Computed values

Compound, Space group, System, Method, Bulk modulus [GPa], experiment
tetragonal ZnMgO2, "P-4m2, #115", (100)-plane biaxial strain: -2%, DFT-PBEsol, 143, -
SrCd, Pm-3m, -, MACE-MPA-0 (machine-learned potential), 24, -
cubic Al4SbAs3, "P-43m, #215", -, DFT (LDA), 70, -
trigonal SnCuPdSb, "P3m1, #156", -, DFT (r2SCAN), 101, -
hexagonal Mo2NbCN2, "P-6m2, #187", -, PET-OMat-S (machine-learned potential), 341, -
c-BN, -, (111)-plane biaxial strain: +2%, DFT-PBEsol, 336, "unstrained BN (zinc blende, F-43m): bulk modulus 400 GPa (300 K)"
hexagonal Nb2MoZrN4, "P-6m2, #187", -, DFT-PBEsol, 324, -
tetragonal W2Nb2CN, "P4mm, #99", -, PET-MAD-S 1.6 (machine-learned potential), 266, -